| Compound | Symmetry | Method | Calculated bandgap energy [eV] |
|---|---|---|---|
| Mn$_3$Fe$_9$Co$_2$Ni | Cm, monoclinic | HSEsol | 0.00 |
| NaBH$_3$ | P-1, triclinic | DFT-LDA | 4.48 |